Task: estimate the r2SCAN meta-GGA result for wurtzite-stannite CdCu2Se4Si.
Answer: magnetic moment 0.00 μB per atom

Q: What does r2SCAN meta-GGA give for Ba2CuPt4Sn [I-42m]?
A: The ΔH_f is -0.25 eV per atom.